Formula; System; Theory; Remark; Segregation energy relative to a substitutional site in bulk Ir (negative = favorable segregation) [eV]
Ag at the Σ5 (210)[001] symmetric tilt grain boundary in fcc Ir; substituting on the most open Ir site, one solute atom per 0.83 nm²; r2SCAN; this method missed its lab check; -1.04